Simulation summary

Q: What does PBE+D3(BJ) give for ordered GaTe$_{0.5}$Se$_{0.5}$ [P6$_{3}$mc]?
A: The atomic volume is 27.3 Å³/atom.